First-principles data

Ti<sub>6</sub>O (space group No. 162); r²SCAN; plasma frequency 2.57 eV; rms Fermi velocity 2.51 ×10⁵ m/s; resistivity times mean free path 19.3 ×10⁻¹⁶ Ω m²; lowest plasma frequency 2.15 eV; highest plasma frequency 3.26 eV; resistivity times mean free path along best axis 12.6 ×10⁻¹⁶ Ω m²
Pt<sub>2</sub>Pd<sub>2</sub>Ru (space group No. 166); r²SCAN; magnetic moment 0.00 μB per atom
VCrS<sub>3</sub> (space group No. 148); r²SCAN; shear modulus 60.4 GPa; Young's modulus 150 GPa; Poisson ratio 0.24; density 3.88 g/cm³; hydrostatic bulk modulus 95.6 GPa; universal anisotropy index 0.45
Au<sub>5</sub>AgSc<sub>4</sub> (space group No. 123); r²SCAN; absorption of a small sphere in water (400 to 700 nm) 23 μm²/μm³; absorption of a small sphere in water (700 to 1350 nm) 8.5 μm²/μm³